Q: What does r²SCAN give for V_In near the Al2O3/In-terminated InP(001) interface (distance into InP from interface 1 of 1.2 Å, interface 1 being the upper (001) face of InP with cation termination, against Al2O3, neighbours 2 O + 2 P) (remark: one site in one model; the defect moves or rebonds away from this site; includes a wider rearrangement of the stack; not converged with the cell's size; a charge may be bound only by the small cell; the same calculation in HSE06 missed its lab check)?
A: The effective correlation energy U (charge +2) is -0.49 eV and the effective correlation energy U (charge +1) is 1.03 eV.